Computed values

Calculations on the gas-phase dissociative ionization e⁻ + ZrF4(C2H4) → ZrF3(C2H4)⁺ + F + 2 e⁻ with CCSD(T)//ωB97X-D3(BJ) (remark: not checked against measurements) yield a 0 K thermochemical threshold energy of 13.16 eV.

With ωB97M-V//ωB97X-D3(BJ), we obtain for the gas-phase dissociative electron attachment e⁻ + VH(NHMe)3 → V(NHMe)3⁻ + H (remark: not checked against measurements) a 0 K thermochemical threshold energy of 1.89 eV.

Calculations on the reaction TaClBr4(g) + e⁻ → TaBr4⁺(g) + Cl(g) + 2e⁻ with CCSD(T)//ωB97X-D3(BJ) (remark: not checked against measurements) yield a 0 K thermochemical threshold energy of 10.36 eV.

With B2GP-PLYP-D3(BJ)//ωB97X-D3(BJ), we obtain for the gas-phase dissociative electron attachment e⁻ + TeCl(OtBu) → Te(OtBu) + Cl⁻ (remark: not checked against measurements) a 0 K thermochemical threshold energy of -0.83 eV.

With CCSD(T)//ωB97X-D3(BJ), we obtain for the gas-phase dissociative electron attachment e⁻ + Mg(NEt2)(OH) → Mg(OH)⁻ + NEt2 (remark: not checked against measurements) a 0 K thermochemical threshold energy of 1.94 eV.

With CCSD(T)//ωB97X-D3(BJ), we obtain for the gas-phase dissociative ionization e⁻ + Fe(dmbd) → Fe + dmbd⁺ + 2 e⁻ (dmbd: 2,3-dimethylbutadiene) (remark: not checked against measurements) a 0 K thermochemical threshold energy of 9.56 eV.

Calculations on the gas-phase ion-pair formation e⁻ + PCl2(OtBu) → PCl(OtBu)⁺ + Cl⁻ + e⁻ with CCSD(T)//ωB97X-D3(BJ) (remark: not checked against measurements) yield a 0 K thermochemical threshold energy of 6.98 eV.

With CCSD(T)//ωB97X-D3(BJ), we obtain for the gas-phase dissociative ionization e⁻ + C5Me5H → C9H13 (SMILES CC1=C(C)C(C)=C(C)[CH]1) + CH3⁺ + 2 e⁻ (parent molecule: pentamethylcyclopentadiene) a 0 K thermochemical threshold energy of 12.75 eV.

Calculations on the gas-phase dissociative ionization e⁻ + Y(OH)(OiPr)2 → Y(OH)(OiPr) + OiPr⁺ (rearranged) + 2 e⁻ with B2GP-PLYP-D3(BJ)//ωB97X-D3(BJ) (remark: not checked against measurements) yield a 0 K thermochemical threshold energy of 10.44 eV.

With r²SCAN-D4//ωB97X-D3(BJ), we obtain for the gas-phase dissociative ionization e⁻ + TiH(iPr)3 → Ti(iPr)3 + H⁺ + 2 e⁻ (remark: not checked against measurements) a 0 K thermochemical threshold energy of 16.49 eV.

With B2GP-PLYP-D3(BJ)//ωB97X-D3(BJ), we obtain for the gas-phase ion-pair formation e⁻ + LaCl2(NHtBu) → LaCl2⁻ + NHtBu⁺ (rearranged) + e⁻ (remark: not checked against measurements) a 0 K thermochemical threshold energy of 7.67 eV.

Calculations on the gas-phase dissociative electron attachment e⁻ + nacnac → CH3NC(CH3)CHC(CH3)N + CH3⁻ (parent molecule: the neutral radical of the N,N'-dimethyl-2,4-pentanediiminato ligand) with CCSD(T)//ωB97X-D3(BJ) (remark: not checked against measurements) yield a 0 K thermochemical threshold energy of 2.95 eV.

Calculations on the gas-phase dissociative ionization e⁻ + ZnMe2(NCMe) → ZnMe(NCMe) + CH3⁺ + 2 e⁻ (NCMe: acetonitrile) with CCSD(T)//ωB97X-D3(BJ) (remark: not checked against measurements) yield a 0 K thermochemical threshold energy of 13.01 eV.

Calculations on the gas-phase dissociative electron attachment e⁻ + TeMe(OtBu) → Te(OtBu)⁻ + CH3 with B2GP-PLYP-D3(BJ)//ωB97X-D3(BJ) (remark: not checked against measurements) yield a 0 K thermochemical threshold energy of 0.39 eV.

With PBE0-D3(BJ)//ωB97X-D3(BJ), we obtain for the gas-phase dissociative electron attachment e⁻ + LaCl3(CO) → LaCl3⁻ + CO (remark: not checked against measurements) a 0 K thermochemical threshold energy of -0.97 eV.

With r²SCAN-D4//ωB97X-D3(BJ), we obtain for the gas-phase ion-pair formation e⁻ + Cr(CO)5(CNMe) → Cr(CO)5⁺ + CNMe⁻ (as loosely held pieces) + e⁻ (CNMe: methyl isocyanide) (remark: not checked against measurements; the double hybrid and the other functionals disagree; a ground state's spin is unsure) a 0 K thermochemical threshold energy of 10.54 eV.

With CCSD(T)//ωB97X-D3(BJ), we obtain for the gas-phase dissociative ionization e⁻ + TiCp(NH2)2 → Ti(NH2)2⁺ + Cp + 2 e⁻ (remark: not checked against measurements) a 0 K thermochemical threshold energy of 10.89 eV.

Calculations on the gas-phase dissociative ionization e⁻ + Mo(NMe2) → Mo + NMe2⁺ (rearranged) + 2 e⁻ with ωB97M-V//ωB97X-D3(BJ) (remark: not checked against measurements) yield a 0 K thermochemical threshold energy of 7.94 eV.

With ωB97M-V//ωB97X-D3(BJ), we obtain for the gas-phase dissociative ionization e⁻ + Si(OMe)3(dmae) → Si(OMe)2(dmae)⁺ + OCH3 + 2 e⁻ (dmae: 2-dimethylaminoethoxo) (remark: not checked against measurements) a 0 K thermochemical threshold energy of 8.93 eV.

With B2GP-PLYP-D3(BJ)//ωB97X-D3(BJ), we obtain for the gas-phase ion-pair formation e⁻ + S(OtBu)2 → S(OtBu)⁻ + OtBu⁺ (rearranged) + e⁻ (remark: not checked against measurements) a 0 K thermochemical threshold energy of 7.03 eV.

Calculations on the gas-phase dissociative electron attachment e⁻ + La(vinyl)3 → La(vinyl)2 + C2H3⁻ with PBE0-D3(BJ)//ωB97X-D3(BJ) (remark: not checked against measurements) yield a 0 K thermochemical threshold energy of 2.67 eV.

Calculations on the gas-phase dissociative ionization e⁻ + La(allyl)3 → La(allyl)2 + allyl⁺ + 2 e⁻ with B2GP-PLYP-D3(BJ)//ωB97X-D3(BJ) (remark: not checked against measurements) yield a 0 K thermochemical threshold energy of 11.09 eV.

With B2GP-PLYP-D3(BJ)//ωB97X-D3(BJ), we obtain for the gas-phase dissociative electron attachment e⁻ + VCpF → VF⁻ + Cp (remark: not checked against measurements) a 0 K thermochemical threshold energy of 3.76 eV.

Calculations on the gas-phase dissociative ionization e⁻ + SiMe3(NHtBu) → SiMe2(NHtBu)⁺ + CH3 + 2 e⁻ with CCSD(T)//ωB97X-D3(BJ) (remark: not checked against measurements) yield a 0 K thermochemical threshold energy of 9.31 eV.

Calculations on the gas-phase ion-pair formation e⁻ + SiH2(NMe2) → SiH2⁻ + NMe2⁺ (rearranged) + e⁻ with CCSD(T)//ωB97X-D3(BJ) (remark: not checked against measurements) yield a 0 K thermochemical threshold energy of 7.64 eV.

Calculations on the gas-phase dissociative ionization e⁻ + Ga(NH2)(NHtBu)2 → Ga(NHtBu)2 + NH2⁺ + 2 e⁻ with B2GP-PLYP-D3(BJ)//ωB97X-D3(BJ) (remark: not checked against measurements) yield a 0 K thermochemical threshold energy of 14.84 eV.

With B2GP-PLYP-D3(BJ)//ωB97X-D3(BJ), we obtain for the gas-phase dissociative electron attachment e⁻ + Pt(CO)3(CNMe) → Pt(CO)3⁻ + CNMe (CNMe: methyl isocyanide) (remark: not checked against measurements) a 0 K thermochemical threshold energy of -0.33 eV.

With ωB97M-V//ωB97X-D3(BJ), we obtain for the gas-phase dissociative electron attachment e⁻ + S(OiPr)2 → S(OiPr)⁻ + OiPr (remark: not checked against measurements) a 0 K thermochemical threshold energy of 1.14 eV.

With CCSD(T)//ωB97X-D3(BJ), we obtain for the gas-phase ion-pair formation e⁻ + NiCl2(OMe2) → NiCl(OMe2)⁺ + Cl⁻ + e⁻ (remark: not checked against measurements) a 0 K thermochemical threshold energy of 7.44 eV.

Calculations on the gas-phase dissociative electron attachment e⁻ + ScPhCl2 → ScPhCl⁻ (rearranged) + Cl with PBE0-D3(BJ)//ωB97X-D3(BJ) (remark: not checked against measurements) yield a 0 K thermochemical threshold energy of 4.17 eV.

Calculations on the gas-phase ion-pair formation e⁻ + ZrCl3(NMe2) → ZrCl3⁻ + NMe2⁺ (rearranged) + e⁻ with PBE0-D3(BJ)//ωB97X-D3(BJ) (remark: not checked against measurements; a ground state's spin is unsure) yield a 0 K thermochemical threshold energy of 8.36 eV.

With CCSD(T)//ωB97X-D3(BJ), we obtain for the gas-phase electron-impact dissociative ionization e + ZrCl4(PH3) → ZrCl4⁺ + PH3 + 2e (remark: not checked against measurements) a 0 K thermochemical threshold energy of 11.80 eV.